First-principles data

## Al(CH3CH(CH2)CH3)Br adsorbed on Al-terminated γ-TiAl(110)
rev-vdW-DF2 results
net Bader charge on the adsorbate: -0.60 e
work function change on adsorption (one adsorbate per 1.37 nm²): 0.12 eV
highest harmonic wavenumber of the adsorbate: 2993 cm-1

## amorphous In2O3, In atom (bonded to 5 O and 1 H; to 6 O without the defect; 2.34 Å from the defect) at an O vacancy holding two H (charge +2; as one H on metal and a hydroxyl; the missing O was bonded to 4 In; nearest metals In at 1.9 Å, In at 2.2 Å, In at 2.3 Å, In at 2.5 Å and In at 3.7 Å)
HSE06 on r2SCAN geometries results
remark: such values missed their lab check, which had only other elements; a learned potential made the glass
quadrupole coupling C_Q of ¹¹⁵In: 295 MHz

## P impurity at the bcc Mo Σ9 (221)[1-10] symmetric tilt GB, occupying Mo lattice sites, 3.36 solutes per nm²
r2SCAN meta-GGA results
shortest P-Mo distance: 2.34 Å
Bader charge of the P solute: -1.12 e
expansion normal to the boundary, relative to the clean one: -0.19 Å

## Mo(110)/Al(111) bcc/fcc interface, listed from the bottom up, strained by up to 1.7%, each crystal's close-packed rows turned from the last one's by 12°
r2SCAN + Landauer transport results
remark: this method missed its lab check; an idealized interface
specific resistance: 1.26 fΩ m²
mean electron reflection probability (incident from the lower Mo): 57.6 %
mean electron reflection probability (incident from the upper Al): 64.9 %
Landauer conductance per area: 0.4877 ×10¹⁵ S/m²